First-principles data

Calculations on the initial uptake of ZrCl4 after the inhibitor (dimethylamino)trimethylsilane (100 Pa; a full layer wherever it stays) on bare TiN(100) versus amorphous SiO2 with 4.1 OH per nm² (precursor at 10 Pa) with transition-state theory on rev-vdW-DF2//r2SCAN+rVV10 (no better than guessing on published processes) (remark: this method missed its lab check on sticking probabilities; first steps on ideal surfaces, not a film's selectivity; one patch of a glass that a learned potential made; the slab has a lower form; this approach missed its lab check on selectivity; uptake on SiO2 may be too high; uptake on TiN(100) may be too high) yield a decades of uptake selectivity, TiN(100) over SiO$_{2}$, at 150 °C of 15.2 and a decades of uptake selectivity, TiN(100) over SiO$_{2}$, at 250 °C of 13.4.